Calculated properties

## K5 Se2 Te1 (I4/m, tetragonal)
r2SCAN, with faces that a learned potential relaxed and DFT didn't results
5 nm particle formation energy from slabs optimized with a machine learning potential rather than DFT: -1.134 eV atom⁻¹